{"compound": "TiRuCu", "space_group": "I4mm", "method": "MACE-MPA-0 (machine-learned potential)", "C44 [GPa]": 72.35, "Poisson's ratio ν_H in the Hill approximation": 0.304, "polycrystalline P-wave velocity [km/s]": 5.240, "polycrystalline shear wave velocity [km/s]": 2.781, "θ_D^el [K]": 383.4}
{"compound": "ordered ZrCuSi0.75Ge0.25", "space_group": "#6", "method": "r²SCAN", "density ρ [g/cc]": 6.884, "mean nearest-neighbour distance [Å]": 2.509, "lattice constant a [Å]": 6.525, "b lattice parameter [Å]": 3.937, "unit-cell edge length c [Å]": 7.287, "β (conventional cell) [°]": 90.06}
{"compound": "Sc3VC2P2", "space_group": "#164", "method": "GGA-PBEsol", "ΔH_f [eV per atom]": -0.84}
{"compound": "C6H6IP", "space_group": "#11", "method": "rVV10", "average volume per atom [Å^3/atom]": 13.1}
{"compound": "Cu5Co7", "space_group": "#156", "method": "LDA", "remark": "doubtful: it includes the strain energy of another functional's geometry", "ΔH_f [eV per atom]": 0.08}
{"compound": "In4NPAs2", "space_group": "#115", "method": "MACE-MPA-0 (machine-learned potential)", "C44 [GPa]": 32.56, "Poisson's ratio ν_H in the Hill approximation": 0.335, "empirical Vickers hardness estimate [GPa]": 3.850, "polycrystalline P-wave velocity [km/s]": 4.340, "polycrystalline shear wave velocity [km/s]": 2.161, "θ_D^el [K]": 247.3}
{"compound": "WC-type zirconium monotelluride", "system": "+2.4% uniaxial strain parallel to [11-20]", "method": "r2SCAN-L", "DOS within ~0.2 eV of E_F [states/eV per atom]": 0.160, "⟨v_F⟩ [10⁵ m/s]": 2.833, "strain-induced change in total energy [meV/atom]": 3.640, "uniaxial normal stress (compression negative) [GPa]": 2.083}
{"compound": "CoCu3Al2", "space_group": "P4mm", "method": "LDA (VWN)", "DOS within ~0.2 eV of E_F [states/eV per atom]": 0.418}